Computed values

Q: What does detailed balance with unit sticking on optB88-vdW//rev-vdW-DF2 give for Ni(CH$_{2}$CHCH$_{2}$)$_{2}$ on Al-terminated NiAl(100) (remark: the same calculation in rev-vdW-DF2 missed its lab check on binding energies)?
A: The log10(k$_{des}$/s⁻¹) at 200 °C is -21.1, the log10(k$_{des}$/s⁻¹) at 300 °C is -14.1 and the log10(k$_{des}$/s⁻¹) at 400 °C is -9.3.

Task: estimate the detailed balance with unit sticking on optB88-vdW//rev-vdW-DF2 result for NiCl$_{2}$ on Al-terminated Ni$_{2}$Al$_{3}$(10$\bar{1}$1) (remark: the same calculation in rev-vdW-DF2 missed its lab check on binding energies).
Answer: log10(k$_{des}$/s⁻¹) at 200 °C -41.6, log10(k$_{des}$/s⁻¹) at 300 °C -31.4 and log10(k$_{des}$/s⁻¹) at 400 °C -24.3